First-principles data

Formula	Case	Functional	Remark	n$_{s}$(defect) − n$_{s}$(no defect) within the same atom's sphere
amorphous InZnO_x (In/Zn = 5/1)	In atom (with a share of the trapped electrons; neighbours O at 2.04, 2.13, 2.16 and 2.38 Å; nearest metal In at 2.83 Å; 2.45 Å from the defect) at interstitial H (charge -1; as a hydroxyl; nearest metals In at 2.4 Å, Zn at 2.5 Å, In at 2.7 Å, In at 2.9 Å and In at 2.9 Å)	r2SCAN	a learned potential made the glass; it may ionize in a larger cell; metals trap two of the electrons, and in HSE06 such forms are almost never as stable as charge +1	0.10
amorphous InGaO_x (In/Ga = 3/1)	In atom (with a share of the trapped electrons; neighbours O at 2.06, 2.12, 2.18 and 2.38 Å; nearest metal In at 2.71 Å; 3.91 Å from the defect) at interstitial H (charge -1; as a hydroxyl; nearest metals In at 2.4 Å, Ga at 2.6 Å, In at 2.6 Å, In at 2.7 Å and In at 2.8 Å)	r2SCAN	a learned potential made the glass; it may ionize in a larger cell; metals trap two of the electrons, and in HSE06 such forms are almost never as stable as charge +1	0.14